| formula | system | functional | remark | molecular layer thickness, taken as the vertical distance from the uncoated surface's top atom to the layer's top atom, H not counted [Å] |
|---|---|---|---|---|
| bare AlN(10-10) | ordered monolayer of the thiol C11H24S (R-SH → RS* + H*, R = undecyl, H* on a surface anion), 3.24 molecules per nm², 1 per cell | rev-vdW-DF2 | this kind of calculation missed its lab check | 10.9 |
| bare Ni(111) | ordered monolayer of the thiol C11H25NS (R-SH → RS* + ½ H2, R = 11-aminoundecyl), 3.85 molecules per nm², 1 per cell | rev-vdW-DF2 | this kind of calculation missed its lab check | 12.0 |
| 4H-SiC(0001) with one OH on every top-layer Si atom | ordered monolayer of the aminosilane C15H33NSi (O-H* + R-SiMe2(NMe2) → O-SiMe2R* + HNMe2, R = undec-10-enyl), molecular coverage 2.04 nm⁻², 1 per periodic cell | rev-vdW-DF2 | this kind of calculation missed its lab check; on the hexagonally stacked one of this polytype's two terraces; the reference surface relaxed to a lower form | 8.0 |
| Si(111), with one OH on each top Si atom | ordered monolayer of the silanetriol C18H40O3Si (O-H* + R-Si(OH)3 → O-Si(OH)2R* + H2O, R = octadecyl), 3.91 molecules per nm², 2 per cell | rev-vdW-DF2 | this kind of calculation missed its lab check; the silanes aren't cross-linked | 18.1 |
| pristine (110) surface of rutile TiO₂ | ordered monolayer of the thiol C6H5F9S (R-SH → RS* + H*, R = 1H,1H,2H,2H-perfluorohexyl, H* on a surface anion), molecular coverage 2.09 nm⁻², 2 per periodic cell | rev-vdW-DF2 | this kind of calculation missed its lab check; sensitive to the slab's thickness | 6.3 |
| hydroxylated (0001) surface of α-quartz SiO₂ (geminal silanols, 9.7 OH/nm²) | ordered monolayer of the aminosilane C10H16F9NSi (O-H* + R-SiMe2(NMe2) → O-SiMe2R* + HNMe2, R = 1H,1H,2H,2H-perfluorohexyl), molecular coverage 3.25 nm⁻², 2 per periodic cell | rev-vdW-DF2 | this kind of calculation missed its lab check | 10.5 |
| bare θ-TaN(0001), ending in Ta | ordered monolayer of the phosphonic acid C12H27O3P (R-PO(OH)2 → RPO3H* + ½ H2, R = dodecyl), 4.48 molecules per nm², 1 per cell | rev-vdW-DF2 | this kind of calculation missed its lab check | 15.1 |
| uncovered (0001) surface of the hexagonal phase of La₂O₃ | ordered monolayer of the carboxylic acid C5H10O2 (R-COOH → RCOO* + H*, R = butyl, H* on a surface anion), molecular coverage 4.99 nm⁻², 2 per periodic cell | rev-vdW-DF2 | this kind of calculation missed its lab check; includes a rearrangement of the surface | 6.2 |
| bare (110)-oriented RuAl surface | ordered monolayer of the phosphonic acid C6H2F5O3P (R-PO(OH)2 → RPO3H* + ½ H2, R = pentafluorophenyl), molecular coverage 2.66 nm⁻², 1 per periodic cell | rev-vdW-DF2 | this kind of calculation missed its lab check; r2SCAN+rVV10's magnetism here may be an artefact | 8.5 |
| bare Nb(110) surface | ordered monolayer of the carboxylic acid C5H10O2 (R-COOH → RCOO* + ½ H2, R = butyl), molecular coverage 5.21 nm⁻², 2 per periodic cell | rev-vdW-DF2 | this kind of calculation missed its lab check; a carboxylate has bent over, and binds through its carbon too | 7.0 |
| bare Re(0001) surface | ordered monolayer of the phosphonic acid C8H19O3P (R-PO(OH)2 → RPO3H* + ½ H2, R = octyl), molecular coverage 4.36 nm⁻², 2 per periodic cell | rev-vdW-DF2 | this kind of calculation missed its lab check | 10.9 |
| bare Ti(0001) | ordered monolayer of the thiol C18H38S (R-SH → RS* + ½ H2, R = octadecyl), 5.39 molecules per nm², 2 per cell | rev-vdW-DF2 | this kind of calculation missed its lab check; r2SCAN+rVV10's magnetism here may be an artefact; without spin, though the layer may be magnetic | 22.2 |
| bare Cu(100) | ordered monolayer of the alcohol C8H18O (R-OH → RO* + ½ H2, R = octyl), 5.26 molecules per nm², 2 per cell | rev-vdW-DF2 | this kind of calculation missed its lab check | 10.0 |
| clean β-Ga₂O₃ (010) surface | ordered monolayer of the thiol C8H18S (R-SH → RS* + H*, R = octyl, H* on a surface anion), molecular coverage 2.91 nm⁻², 2 per periodic cell | rev-vdW-DF2 | this kind of calculation missed its lab check | 7.4 |
| hydroxylated m-HfO₂(001), 7.6 bridging OH groups per nm² | ordered monolayer of the aminosilane C14H16F17NSi (O-H* + R-SiMe2(NMe2) → O-SiMe2R* + HNMe2, R = 1H,1H,2H,2H-perfluorodecyl), molecular coverage 2.53 nm⁻², 2 per periodic cell | rev-vdW-DF2 | this kind of calculation missed its lab check | 12.3 |
| bare Ag(111) surface | ordered monolayer of the phosphonic acid C11H23O3P (R-PO(OH)2 → RPO3H* + ½ H2, R = undec-10-enyl), molecular coverage 3.97 nm⁻², 2 per periodic cell | rev-vdW-DF2 | this kind of calculation missed its lab check | 13.1 |
| bare tetragonal SrTiO3(001), TiO2-ended | ordered monolayer of the thiol C4H10S (R-SH → RS* + H*, R = butyl, H* on a surface anion), molecular coverage 3.3 nm⁻², 1 per periodic cell | rev-vdW-DF2 | this kind of calculation missed its lab check | 5.5 |
| pristine (110) surface of rutile SnO₂ | ordered monolayer of the carboxylic acid C9H18O2 (R-COOH → RCOO* + H*, R = octyl, H* on a surface anion), molecular coverage 2.33 nm⁻², 1 per periodic cell | rev-vdW-DF2 | this kind of calculation missed its lab check; sensitive to the slab's thickness | 6.3 |
| bare Ta(110) | ordered monolayer of the phosphonic acid C6H6F9O3P (R-PO(OH)2 → RPO3H* + ½ H2, R = 1H,1H,2H,2H-perfluorohexyl), 3.26 molecules per nm², 1 per cell | rev-vdW-DF2 | this kind of calculation missed its lab check | 10.0 |